Computed values

formula, space group, functional, remark, mixing enthalpy with respect to I4̄m2 CaMgAg₅ and I4̄m2 CaMgAu₅ [meV atom⁻¹]
CaMgAg₄Au, I4̄m2, rVV10, doubtful: it includes the strain energy of another functional's geometry, 4.852